Si0.5Ge0.5(100), with OH on each dimer's Si and H on its Ge, on alternate sides of the row, C atom (in CH3; bonded to 3 H, and to Si of the surface) of reacted InMe3 (split into C2H6In (on Ge and O) and CH3 (on Si)), coverage 0.82 per nm² by HSE06 ΔSCF on r2SCAN+rVV10 geometries (remark: not checked against measurements; one random arrangement of the alloy; other products may be lower) => C 1s CLS (ref.: C bonded to 3 H and In in InMe3 gas) -1.01 eV
Sb–Te pair (neutral atoms, isolated), lowest-lying state found, measured from the free-atom dissociation limit by scalar-relativistic PBE0 (remark: not checked against measurements) => E_int at R = 0.35 Å 9636.3 eV, E_int at R = 0.4 Å 6749.9 eV, E_int at R = 0.45 Å 4895.5 eV, E_int at R = 0.5 Å 3626.8 eV, E_int at R = 0.6 Å 2050.6 eV, E_int at R = 0.7 Å 1207.4 eV
bare Cu(111), reaction Hf(NEtMe)4 → C12H31HfN4* + H* (by C-H scission; Hf(NEtMe)4 = tetrakis(ethylmethylamido)hafnium) at a full inhibitor layer of pyridine (bound by pyridine → C5H4N* + ½ H2; 4.7 per nm²), 1.48 nm² cell, gas at 10 Pa by transition-state theory on optB88-vdW//r2SCAN+rVV10 (remark: not checked against measurements; a higher saddle may lie on the way; the inhibitors move aside, over an unknown barrier; with estimated vibrations) => activation energy for reaction out of the adsorbed state from the Arrhenius equation at 250 °C 2.72 eV, log10 k_fwd (k_fwd in s⁻¹, adsorbed reactant) at 250 °C -13.8, log10 of the rate constant of the reverse reaction in s⁻¹ at 250 °C 8.6, log10 of the fraction of impinging molecules that react at 250 °C -26.1
m-HfO2 (-111) slab in vacuum (P21/c, 8 cation layers), in-plane lattice: relaxed, reference area: as cut, surfaces: bare by PBEsol on r2SCAN+rVV10 geometries (remark: not checked against measurements) => E_surf (mean of both faces) 1.16 J m-2, total energy relative to the bulk m-phase (P21/c) 196.3 meV per cation, abs. face-to-face vacuum-level offset 0.00 eV
Gd-doped antipolar orthorhombic Pbca Hf0.5Zr0.5O2 with 6.25% Gd on the cation sites and 1.56% charge-compensating O vacancies on the O sites, coherent with the (111) plane of the polar phase at -2% biaxial strain, in its own most stable orientation, one SQS supercell (Hf15Zr15Gd2O63) by r2SCAN+rVV10 => effective coordination of Gd atoms 6.4, average first-shell bond length of Gd 2.271 angstrom, effective coordination of Hf atoms 6.8, average first-shell bond length of Hf 2.119 angstrom, effective coordination of Zr atoms 6.7, average first-shell bond length of Zr 2.132 angstrom
C2/m β-Ga2O3 as a free-standing (001) film of 3 cation layers, indexed with a = 12.2 Å, b = 3.0 Å, c = 5.8 Å, no adsorbates by one-shot HSE06 on r2SCAN+rVV10 orbitals and geometries (remark: not checked against measurements; it may have no barrier to the lower form; only metastable; the k-mesh can miss a band edge) => ionisation energy on the higher-vacuum-level side 7.97 eV, ionization potential (IP) at the face with the lower vacuum level 7.87 eV, electron affinity E_ea of the termination with the higher vacuum energy 5.45 eV, χ (surface with lower E_vac) 5.34 eV, calculated band-gap energy (counting any surface states) 2.52 eV
iridium ditelluride [C2], crystal structure from r2SCAN, cell edges b, a, c in order of increasing length by LAK (remark: without dispersion, so weakly bound layers or chains may lie too far apart) => Fermi velocity averaged over the Fermi surface 5.83 ×10⁵ m/s
gas-phase dissociation Me2CO → CH3C(O)CH2 + H, parent molecule: acetone by PBE0-D3(BJ)//ωB97X-D3(BJ) (remark: not checked against measurements) => BDE at 0 K 3.94 eV
HfCl3* → HfCl2* + Cl* on Si-terminated HfSi(210) (b < c < a) by optB88-vdW//rev-vdW-DF2 (remark: the same calculation in rev-vdW-DF2 missed its lab check) => energy barrier for the surface reaction from the adsorbed initial state 0.85 eV
a (110) superlattice of perovskite SrTiO3 and LaAlO3, 2 and 2 cation planes in turn, stress-free, space group P2/m, pseudocubic axes a ≤ b by PBEsol (remark: the same calculation in PBEsol on the r2SCAN+rVV10 structure missed its lab check) => clamped-ion permittivity ε_∞,a 5.37, high-frequency dielectric constant along b 5.38, ε_∞ along c 5.43
adlayer of acac on Si-terminated MnP-type RhSi(011) (axes b < a < c), 1.58 nm² cell, acac: acetylacetonate by rev-vdW-DF2 => φ (coverage 2.5 nm⁻²) 3.60 eV, mean net charge per adsorbate from Bader analysis, coverage 2.5 per nm² -1.28 e, φ (coverage 3.2 nm⁻²) 3.99 eV, mean net charge per adsorbate from Bader analysis, coverage 3.2 per nm² -1.07 e
transition state of the gas-phase ligand metathesis of Si(OCH3)4 with Al(CH3)3 yielding Si(CH3)(OCH3)3 and Al(CH3O)(CH3)2, singlet PES by ωB97X-D3(BJ) => incipient Al–O bond distance 1.82 angstrom, Mayer's bond order for the nascent aluminum-oxygen bond 0.60
gas-phase reaction Rh(MeCp)(chd) → Rh(cyclo[CH2CHCHCHCHCH]) + cyclo[C(CH3)CHCH2CHCH], chd: 1,3-cyclohexadiene by PBE0-D3(BJ) (remark: not checked against measurements; a ground state's spin is unsure) => reaction enthalpy Δ_rH at T = 298 K 349.8 kJ mol⁻¹, Δ_rS(298 K, 1 bar) 202 J/(mol K)
silicon, indium–vacancy pair, charge 0, spin 1/2, about C2h symmetry, nucleus: In with 6 Si at 2.85 to 2.87 Å, part of the defect, 2.85 Å from the atom with the most spin by r2SCAN on HSE06 geometries (remark: sensitive to the k-mesh; the isotropic part lacks core polarization; in a test radical the isotropic part was over 25% off the all-electron value) => ¹¹⁵In isotropic hyperfine constant -312 MHz, b(¹¹⁵In) (A∥ = a + 2b) -3.78 MHz
gas-phase electron-impact dissociative ionization ReOCl3 + e⁻ → Cl⁺ + ReOCl2 + 2e⁻ by ωB97M-V//ωB97X-D3(BJ) (remark: not checked against measurements) => E_th (thermochemical, 0 K) 16.01 eV
amorphous InGaZnO4 with 6.9 OH per nm², Cl atom (in Cl4Si2; bonded to Si; one of 4 alike) of the adsorbed product of the step O-H* + O-Si(SiCl3)Cl2* → (O)2Si(SiCl3)Cl* + HCl (earlier: Si2Cl6 binds at O-H and loses Cl as HCl; SiCl3 = trichlorosilyl), coverage 0.86 per nm² by r2SCAN ΔSCF on r2SCAN+rVV10 geometries (remark: not checked against measurements; one small patch, and a learned potential made the glass; the surface is metastable, as it has a lower form; the product may have lower forms) => Cl 2p3/2 core-level shift (CLS) from the line of Cl bound to Si in gas-phase Si2Cl6 -1.23 eV, Cl 2p3/2 CLS in the initial-state approximation, relative to Cl bonded to Si in isolated Si2Cl6 molecules -0.48 eV, Cl 2p3/2 BE shift due to final-state effects, referenced to Cl bound to Si in Si2Cl6 vapor -0.75 eV